We ran DFT (r2SCAN) on BaCaAl4Se4Te4 [C222] (remark: doubtful: the cell and its end members may not have kept one structure) and found that its formation energy referenced to the Cccm phases of BaAl2Se2Te2 and CaAl2Se2Te2 is 2.214 meV per atom.